{"formula": "trigonal GeSi4C", "sg": "P3m1, #156", "case": "In at the Ge position, at a (0001) biaxial strain of -2% (ordered structure's axes), site fraction 1/4", "xc": "GGA-PBEsol", "density of states within about 0.4 eV of the Fermi level [states/eV per atom]": 0.206}
{"formula": "Rb", "sg": "Im-3m", "case": "Cs substituting for Rb, 1 in 32", "xc": "GGA-PBE", "density of states within about 0.4 eV of the Fermi level [states/eV per atom]": 0.900}
{"formula": "cubic Ba (barium)", "sg": "Im-3m, #229", "case": "substitutional Cs, 1 in every 32 substituted", "xc": "optB88-vdW", "density of states within about 0.4 eV of the Fermi level [states/eV per atom]": 1.062}
{"formula": "hexagonal ordered MnSb0.75As0.25", "sg": "P-6m2, #187", "xc": "PW91", "density of states within about 0.4 eV of the Fermi level [states/eV per atom]": 0.679, "spin polarisation near the Fermi level [%]": -15.74, "largest spin moment on one atom [μB]": 3.154}
{"formula": "SrCaCu2O4", "sg": "P4/mmm", "xc": "GGA-PBE", "density of states within about 0.4 eV of the Fermi level [states/eV per atom]": 0.191}
{"formula": "MnP-type nickel monosilicide", "sg": "Pnma, #62", "case": "Ge at the Si position, 1 in every 16 substituted", "xc": "r²SCAN+rVV10", "density of states within about 0.4 eV of the Fermi level [states/eV per atom]": 0.251}
{"formula": "trigonal TaMoN2", "sg": "P-3m1, #164", "case": "C at the N position, 5.56% C substitution", "xc": "GGA-PBE", "density of states within about 0.4 eV of the Fermi level [states/eV per atom]": 0.376}
{"formula": "trigonal WNbS3Te", "sg": "P3m1, #156", "case": "Fe at the Nb position, 1 in every 4 substituted", "xc": "LDA", "remark": "doubtful", "density of states within about 0.4 eV of the Fermi level [states/eV per atom]": 0.270}
{"formula": "rhombohedral Sn2CGe", "sg": "R3m, #160", "xc": "GGA-PBEsol", "density of states within about 0.4 eV of the Fermi level [states/eV per atom]": 0.206}
{"formula": "trigonal Ga2AlPSb2", "sg": "P3m1, #156", "case": "neutral Sb-site vacancy (next to 3 Al and 1 Ga), periodic cell with 24 atoms", "xc": "TPSS", "density of states within about 0.4 eV of the Fermi level [states/eV per atom]": 0.132}
{"formula": "hexagonal CaGaGe", "sg": "P6_3/mmc, #194", "case": "neutral Ca-site vacancy (next to 6 Ge), periodic cell with 36 atoms", "xc": "GGA-PBE", "density of states within about 0.4 eV of the Fermi level [states/eV per atom]": 0.165}
{"formula": "monoclinic ordered Hf0.5Ti0.5Si", "sg": "P2_1/m, #11", "case": "Sc at the Hf position, ε_biaxial = -0.8%, strain plane (001) in the ordered-cell basis, Sc doping level 12.5%", "xc": "GGA-PBEsol", "density of states within about 0.4 eV of the Fermi level [states/eV per atom]": 0.371}